{"formula": "ordered Mg₀.₅Cd₀.₂₅Zn₀.₂₅O(112̄0) slab", "sg": "P3m1, No. 156", "case": "8.3-Å-thick slab", "xc": "PBE+D3", "electron affinity [eV]": 4.06}
{"formula": "Nb₅Te₄", "sg": "I4/m, No. 87", "xc": "PET-OMat-S (machine-learned potential)", "heat of formation [eV/atom]": -0.37}